DFT results

When cristobalite-like germanium diselenide [#122] is calculated with r2SCAN+rVV10, the combined compliance S11 + S12 (0 K) is 83.6 1/TPa, the s13(0 K) is -51.0 1/TPa and the s33(0 K) is 86.1 1/TPa.
We ran r2SCAN+rVV10 on orthorhombic silicon diselenide and found that its s11(0 K) is 183 1/TPa, its s22(0 K) is 206.8 1/TPa, its s33(0 K) is 10.9 1/TPa, its s12(0 K) is -154.3 1/TPa, its s13(0 K) is 11.7 1/TPa and its s23(0 K) is -14.4 1/TPa.
When Bi2Ge3O9 [P63/m] is calculated with r2SCAN meta-GGA, the combined compliance S11 + S12 (0 K) is 9.93 1/TPa, the s13(0 K) is -3.83 1/TPa and the s33(0 K) is 16.3 1/TPa.
When ordered WSe0.5S1.5 [#187] is calculated with r2SCAN+rVV10, the combined compliance S11 + S12 (0 K) is 3.44 1/TPa, the s13(0 K) is -0.72 1/TPa and the s33(0 K) is 21.4 1/TPa.
When Al8C3N4 [R-3m] is calculated with r2SCAN meta-GGA, the combined compliance S11 + S12 (0 K) is 2.25 1/TPa, the s13(0 K) is -0.39 1/TPa and the s33(0 K) is 2.63 1/TPa.
We ran r2SCAN+rVV10 on In3Te4 [#166] and found that its combined compliance S11 + S12 (0 K) is 11.5 1/TPa, its s13(0 K) is -5.62 1/TPa and its s33(0 K) is 32.9 1/TPa.
When orthorhombic ditungsten carbide is calculated with r2SCAN meta-GGA, the s11(0 K) is 2.91 1/TPa, the s22(0 K) is 2.39 1/TPa, the s33(0 K) is 2.44 1/TPa, the s12(0 K) is -1.00 1/TPa, the s13(0 K) is -1.09 1/TPa and the s23(0 K) is -0.33 1/TPa.
We ran r2SCAN meta-GGA on Mn3Pd5 [Cmmm] and found that its s11(0 K) is 12.1 1/TPa, its s22(0 K) is 9.40 1/TPa, its s33(0 K) is 9.25 1/TPa, its s12(0 K) is -5.41 1/TPa, its s13(0 K) is -5.10 1/TPa and its s23(0 K) is -1.41 1/TPa.
We ran r2SCAN meta-GGA on L10-ordered MnGa and found that its combined compliance S11 + S12 (0 K) is 6.04 1/TPa, its s13(0 K) is -2.80 1/TPa and its s33(0 K) is 9.60 1/TPa.
When Fe3GaGe2 [#191] is calculated with r2SCAN meta-GGA, the combined compliance S11 + S12 (0 K) is 3.22 1/TPa, the s13(0 K) is -0.61 1/TPa and the s33(0 K) is 4.13 1/TPa.
We ran r2SCAN meta-GGA on SrAg2Ge2 [I4/mmm] and found that its combined compliance S11 + S12 (0 K) is 10.0 1/TPa, its s13(0 K) is -4.42 1/TPa and its s33(0 K) is 12.5 1/TPa.
When MnB4 [Pnnm] is calculated with r2SCAN meta-GGA, the s11(0 K) is 1.95 1/TPa, the s22(0 K) is 1.12 1/TPa, the s33(0 K) is 2.02 1/TPa, the s12(0 K) is -0.13 1/TPa, the s13(0 K) is -0.36 1/TPa and the s23(0 K) is -0.15 1/TPa.
When ε-tantalum nitride [#189] is calculated with r2SCAN meta-GGA, the combined compliance S11 + S12 (0 K) is 1.44 1/TPa, the s13(0 K) is -0.34 1/TPa and the s33(0 K) is 1.62 1/TPa.
We ran r2SCAN meta-GGA on BaAlGe [#187] and found that its combined compliance S11 + S12 (0 K) is 8.01 1/TPa, its s13(0 K) is -2.23 1/TPa and its s33(0 K) is 14.6 1/TPa.
When BaAl2O(BO3)2 [R32] is calculated with r2SCAN meta-GGA, the combined compliance S11 + S12 (0 K) is 5.93 1/TPa, the s13(0 K) is -3.43 1/TPa and the s33(0 K) is 12.5 1/TPa.
We ran r2SCAN meta-GGA on BaMgF4 [Cmc21] and found that its s11(0 K) is 11.2 1/TPa, its s22(0 K) is 14.6 1/TPa, its s33(0 K) is 15.2 1/TPa, its s12(0 K) is -2.54 1/TPa, its s13(0 K) is -6.69 1/TPa and its s23(0 K) is -2.37 1/TPa.
We ran r2SCAN meta-GGA on gurimite (barium orthovanadate) and found that its combined compliance S11 + S12 (0 K) is 8.01 1/TPa, its s13(0 K) is -2.72 1/TPa and its s33(0 K) is 8.06 1/TPa.
When ilmenite-type zinc metagermanate [#148] is calculated with r2SCAN meta-GGA, the combined compliance S11 + S12 (0 K) is 2.14 1/TPa, the s13(0 K) is -0.77 1/TPa and the s33(0 K) is 4.21 1/TPa.
We ran r2SCAN meta-GGA on palladium silicide (Pd2Si) [#189] and found that its combined compliance S11 + S12 (0 K) is 6.65 1/TPa, its s13(0 K) is -5.50 1/TPa and its s33(0 K) is 14.1 1/TPa.
When TiTa2C3 [Immm] is calculated with r2SCAN meta-GGA, the s11(0 K) is 1.90 1/TPa, the s22(0 K) is 1.55 1/TPa, the s33(0 K) is 1.92 1/TPa, the s12(0 K) is -0.24 1/TPa, the s13(0 K) is -0.56 1/TPa and the s23(0 K) is -0.25 1/TPa.
When Mo3Te4 [#148] is calculated with r2SCAN meta-GGA, the combined compliance S11 + S12 (0 K) is 21.0 1/TPa, the s13(0 K) is -12.1 1/TPa and the s33(0 K) is 33.9 1/TPa.
When scandium(III) sulfide (Sc2S3) [#70] is calculated with r2SCAN meta-GGA, the s11(0 K) is 11.8 1/TPa, the s22(0 K) is 9.07 1/TPa, the s33(0 K) is 8.99 1/TPa, the s12(0 K) is -2.50 1/TPa, the s13(0 K) is -3.24 1/TPa and the s23(0 K) is -0.90 1/TPa.
When rhombohedral Bi2Se3 [R-3m] is calculated with r2SCAN+rVV10, the combined compliance S11 + S12 (0 K) is 11.3 1/TPa, the s13(0 K) is -6.20 1/TPa and the s33(0 K) is 35.6 1/TPa.
We ran r2SCAN meta-GGA on C40 tantalum disilicide [#180] and found that its combined compliance S11 + S12 (0 K) is 2.41 1/TPa, its s13(0 K) is -0.47 1/TPa and its s33(0 K) is 2.27 1/TPa.
We ran r2SCAN+U on 9R-barium manganite and found that its combined compliance S11 + S12 (0 K) is 3.74 1/TPa, its s13(0 K) is -0.66 1/TPa and its s33(0 K) is 3.98 1/TPa.
We ran r2SCAN meta-GGA on MnP-type nickel monosilicide and found that its s11(0 K) is 6.44 1/TPa, its s22(0 K) is 11.4 1/TPa, its s33(0 K) is 6.79 1/TPa, its s12(0 K) is -5.27 1/TPa, its s13(0 K) is 0.68 1/TPa and its s23(0 K) is -4.85 1/TPa.
When Sr10(PO4)6S [P-3] is calculated with r2SCAN meta-GGA, the combined compliance S11 + S12 (0 K) is 7.64 1/TPa, the s13(0 K) is -2.66 1/TPa and the s33(0 K) is 8.65 1/TPa.
We ran r2SCAN meta-GGA on Ta3W [#71] and found that its s11(0 K) is 4.63 1/TPa, its s22(0 K) is 5.01 1/TPa, its s33(0 K) is 4.30 1/TPa, its s12(0 K) is -1.88 1/TPa, its s13(0 K) is -1.28 1/TPa and its s23(0 K) is -1.58 1/TPa.
We ran r2SCAN meta-GGA on Al7C3N3 [#186] and found that its combined compliance S11 + S12 (0 K) is 2.26 1/TPa, its s13(0 K) is -0.36 1/TPa and its s33(0 K) is 2.61 1/TPa.